With DFT-PBEsol, we obtain for Al₂Hg₂Ni₄Zn [I4/mmm, #139] a volume of 13 Å³ per atom.

Calculations on MoB₂(01-12)/BaSnO₃(100) with r2SCAN+rVV10 with HSE06 band edges (remark: this method failed a lab check: a barrier's change between two metals on one substrate) yield an electron barrier of -0.195 eV and a hole barrier of 2.78 eV.